First-principles data

- gadolinium-doped ZrO2, antipolar orthorhombic phase (Pbca), 6.25% of cation sites doped, 1.56% of oxygen sites vacant as compensation, clamped to the polar phase's (001) plane at 0% biaxial strain, in its own lowest orientation, one quasi-random Zr30Gd2O63 cell: LDA (remark: not checked against measurements) ΔE relative to the polar Pca2_1 film -6.6 meV per formula unit
- scandium-doped Hf0.5Zr0.5O2, antipolar orthorhombic phase (Pbca), 6.25% of cation sites doped, 1.56% of oxygen sites vacant as compensation, clamped to the polar phase's (001) plane at 0% biaxial strain, in its own lowest orientation, one quasi-random Hf15Zr15Sc2O63 cell: LDA (remark: not checked against measurements) ΔE relative to the polar Pca2_1 film -11.9 meV per formula unit
- tetragonal (P42/nmc) Hf0.5Zr0.5O2 with Ce on 6.25% of the cation sites, clamped to the polar phase's (001) plane at -1% biaxial strain, in its own lowest orientation, one quasi-random Hf15Zr15Ce2O64 cell: LDA (remark: the same calculation in r2SCAN+rVV10 missed its lab check) ΔE relative to the polar Pca2_1 film 23.0 meV per formula unit
- antipolar orthorhombic (Pbca) ZrO2 co-doped with 6.25 cat.% Y and 6.25 cat.% Ta, clamped to the polar phase's (001) plane at -2% biaxial strain, in its own lowest orientation, one quasi-random Zr28Y2Ta2O64 cell: HSE06 on r2SCAN+rVV10 geometries (remark: not checked against measurements) ΔE relative to the polar Pca2_1 film -33.5 meV per formula unit
- Ge-substituted Pbca ZrO2 (antipolar orthorhombic), Ge/(all cations) = 6.25%, clamped to the polar phase's (001) plane at -3% biaxial strain, in its own lowest orientation, one quasi-random Zr30Ge2O64 cell: PBEsol (remark: not checked against measurements) ΔE relative to the polar Pca2_1 film -46.1 meV per formula unit
- orthorhombic Pbcn HfO2, clamped to the polar phase's (001) plane at -2% biaxial strain, in its own lowest orientation: RPA@r2SCAN on r2SCAN+rVV10 geometries (remark: not checked against measurements) ΔE relative to the polar Pca2_1 film 28.5 meV per formula unit
- lanthanum-doped Hf0.5Zr0.5O2, antipolar orthorhombic phase (Pbca), 6.25% of cation sites doped, 1.56% of oxygen sites vacant as compensation, clamped to the polar phase's (111) plane at +1% biaxial strain, in its own lowest orientation, one quasi-random Hf15Zr15La2O63 cell: PBEsol (remark: not checked against measurements) ΔE relative to the polar Pca2_1 film -8.1 meV per formula unit
- gallium-doped Hf0.5Zr0.5O2, antipolar orthorhombic phase (Pbca), 6.25% of cation sites doped, 1.56% of oxygen sites vacant as compensation, clamped to the polar phase's (001) plane at +1% biaxial strain, in its own lowest orientation, one quasi-random Hf15Zr15Ga2O63 cell: r2SCAN+rVV10 (remark: not checked against measurements) ΔE relative to the polar Pca2_1 film -4.6 meV per formula unit
- P21/c ZrO2 with 6.25% of the cations replaced by Y, charge-balanced by O vacancies at 1.56% site concentration, clamped to the polar phase's (001) plane at +1% biaxial strain, in its own lowest orientation, one quasi-random Zr30Y2O63 cell: PBEsol (remark: not checked against measurements) ΔE relative to the polar Pca2_1 film -41.9 meV per formula unit
- monoclinic (P21/c) ZrO2 with Mg on 3.12% of the cation sites and compensating vacancies on 1.56% of the O sites, clamped to the polar phase's (111) plane at +2% biaxial strain, in its own lowest orientation, one quasi-random Zr31MgO63 cell: r2SCAN (remark: not checked against measurements) ΔE relative to the polar Pca2_1 film -12.4 meV per formula unit
- t-phase Hf0.5Zr0.5O2 (space group P42/nmc) with 6.25 cation% Ge, clamped to the polar phase's (111) plane at -2% biaxial strain, in its own lowest orientation, one quasi-random Hf15Zr15Ge2O64 cell: PBEsol (remark: the same calculation in r2SCAN+rVV10 missed its lab check; the tetragonal cell is distorted, and is tetragonal only on average) ΔE relative to the polar Pca2_1 film -25.1 meV per formula unit
- P21/c HfO2 with 6.25% of the cations replaced by Al, charge-balanced by O vacancies at 1.56% site concentration, clamped to the polar phase's (001) plane at -3% biaxial strain, in its own lowest orientation, one quasi-random Hf30Al2O63 cell: HSE06 on r2SCAN+rVV10 geometries (remark: not checked against measurements) ΔE relative to the polar Pca2_1 film -57.9 meV per formula unit
- strontium-doped HfO2, antipolar orthorhombic phase (Pbca), 3.12% of cation sites doped, 1.56% of oxygen sites vacant as compensation, clamped to the polar phase's (001) plane at 0% biaxial strain, in its own lowest orientation, one quasi-random Hf31SrO63 cell: LDA (remark: not checked against measurements) ΔE relative to the polar Pca2_1 film -16.0 meV per formula unit
- t-phase HfO2 (space group P42/nmc) with 6.25 cation% Ce, clamped to the polar phase's (001) plane at 0% biaxial strain, in its own lowest orientation, one quasi-random Hf30Ce2O64 cell: LDA (remark: the same calculation in r2SCAN+rVV10 missed its lab check) ΔE relative to the polar Pca2_1 film 59.9 meV per formula unit
- polar o-Hf0.5Zr0.5O2 with 3.12% of the cations replaced by Mg and 1.56% of the O sites left vacant as compensation, clamped to the polar phase's (001) plane at -1% biaxial strain, in its own lowest orientation, one quasi-random Zr16Hf15MgO63 cell: r2SCAN (remark: not checked against measurements) ΔE relative to the polar Pca2_1 film 0.0 meV per formula unit
- magnesium-doped HfO2, antipolar orthorhombic phase (Pbca), 3.12% of cation sites doped, 1.56% of oxygen sites vacant as compensation, clamped to the polar phase's (001) plane at +1% biaxial strain, in its own lowest orientation, one quasi-random Hf31MgO63 cell: HSE06 on r2SCAN+rVV10 geometries (remark: not checked against measurements) ΔE relative to the polar Pca2_1 film -10.6 meV per formula unit
- tetragonal (P42/nmc) ZrO2, clamped to the polar phase's (001) plane at +1% biaxial strain, in its own lowest orientation: r2SCAN (remark: the same calculation in r2SCAN+rVV10 missed its lab check) ΔE relative to the polar Pca2_1 film 36.9 meV per formula unit
- polar orthorhombic (Pca21) Hf0.5Zr0.5O2 with Si on 6.25% of the cation sites, clamped to the polar phase's (111) plane at 0% biaxial strain, in its own lowest orientation, one quasi-random Hf15Zr15Si2O64 cell: PBEsol (remark: not checked against measurements) ΔE relative to the polar Pca2_1 film 0.0 meV per formula unit
- tetragonal (P42/nmc) ZrO2 with Ce on 6.25% of the cation sites, clamped to the polar phase's (001) plane at +1% biaxial strain, in its own lowest orientation, one quasi-random Zr30Ce2O64 cell: r2SCAN+rVV10 (remark: this method missed its lab check) ΔE relative to the polar Pca2_1 film 27.3 meV per formula unit
- HfO2, orthorhombic Pbca, antipolar, V_O site fraction 1.56%, uncompensated, clamped to the polar phase's (111) plane at 0% biaxial strain, in its own lowest orientation, Hf32O63 cell: PBEsol (remark: not checked against measurements) ΔE relative to the polar Pca2_1 film -16.9 meV per formula unit
- P21/c ZrO2 with 6.25% of the cations replaced by Al, charge-balanced by O vacancies at 1.56% site concentration, clamped to the polar phase's (001) plane at -1% biaxial strain, in its own lowest orientation, one quasi-random Zr30Al2O63 cell: r2SCAN (remark: not checked against measurements) ΔE relative to the polar Pca2_1 film -31.6 meV per formula unit
- polar orthorhombic (Pca21) ZrO2 with Sr on 3.12% of the cation sites and compensating vacancies on 1.56% of the O sites, clamped to the polar phase's (111) plane at +3% biaxial strain, in its own lowest orientation, one quasi-random Zr31SrO63 cell: LDA (remark: not checked against measurements) ΔE relative to the polar Pca2_1 film 0.0 meV per formula unit
- tetragonal (P42/nmc) Hf0.5Zr0.5O2 with uncompensated vacancies on 1.56% of the O sites, clamped to the polar phase's (001) plane at -2% biaxial strain, in its own lowest orientation, one quasi-random Hf16Zr16O63 cell: LDA (remark: the same calculation in r2SCAN+rVV10 missed its lab check) ΔE relative to the polar Pca2_1 film 26.7 meV per formula unit
- Hf0.5Zr0.5O2:Ti (6.25 cat%) in the monoclinic P21/c phase, clamped to the polar phase's (001) plane at -3% biaxial strain, in its own lowest orientation, one quasi-random Hf15Zr15Ti2O64 cell: PBEsol (remark: not checked against measurements) ΔE relative to the polar Pca2_1 film -52.8 meV per formula unit
- monoclinic (P21/c) HfO2 with Si on 6.25% of the cation sites, clamped to the polar phase's (001) plane at -3% biaxial strain, in its own lowest orientation, one quasi-random Hf30Si2O64 cell: PBEsol (remark: not checked against measurements) ΔE relative to the polar Pca2_1 film -55.3 meV per formula unit
- polar o-ZrO2 with 6.25% of the cations replaced by Sc and 1.56% of the O sites left vacant as compensation, clamped to the polar phase's (111) plane at +3% biaxial strain, in its own lowest orientation, one quasi-random Zr30Sc2O63 cell: r2SCAN+rVV10 (remark: not checked against measurements; the polar phase is strongly distorted; the best-oriented polar phase is strongly distorted) ΔE relative to the polar Pca2_1 film 0.0 meV per formula unit
- Ba-doped orthorhombic Pbcn HfO2 with 3.12% of cation sites doped and charge-compensating O vacancies on 1.56% of O sites, clamped to the polar phase's (001) plane at +1% biaxial strain, in its own lowest orientation, one quasi-random Hf31BaO63 cell: r2SCAN+rVV10 (remark: not checked against measurements) ΔE relative to the polar Pca2_1 film 103.7 meV per formula unit
- t-phase ZrO2 (space group P42/nmc) with 6.25 cation% Ti, clamped to the polar phase's (111) plane at 0% biaxial strain, in its own lowest orientation, one quasi-random Zr30Ti2O64 cell: r2SCAN+rVV10 (remark: this method missed its lab check) ΔE relative to the polar Pca2_1 film 18.5 meV per formula unit
- polar o-Hf0.5Zr0.5O2 with 6.25% of the cations replaced by Gd and 1.56% of the O sites left vacant as compensation, clamped to the polar phase's (111) plane at 0% biaxial strain, in its own lowest orientation, one quasi-random Hf15Zr15Gd2O63 cell: PBEsol (remark: not checked against measurements) ΔE relative to the polar Pca2_1 film 0.0 meV per formula unit
- polar o-Hf0.5Zr0.5O2 with 6.25% of the cations replaced by Y and 1.56% of the O sites left vacant as compensation, clamped to the polar phase's (001) plane at +2% biaxial strain, in its own lowest orientation, one quasi-random Hf15Zr15Y2O63 cell: PBEsol (remark: not checked against measurements) ΔE relative to the polar Pca2_1 film -13.5 meV per formula unit
- monoclinic (P21/c) HfO2 with uncompensated vacancies on 3.12% of the O sites, clamped to the polar phase's (111) plane at -2% biaxial strain, in its own lowest orientation, Hf32O62 cell: HSE06 on r2SCAN+rVV10 geometries (remark: not checked against measurements; the monoclinic phase is strongly distorted) ΔE relative to the polar Pca2_1 film -21.8 meV per formula unit
- orthorhombic antipolar polymorph of Hf0.5Zr0.5O2 with Pbca symmetry, clamped to the polar phase's (001) plane at +1% biaxial strain, in its own lowest orientation, one quasi-random Hf16Zr16O64 cell: PBEsol (remark: not checked against measurements) ΔE relative to the polar Pca2_1 film -16.4 meV per formula unit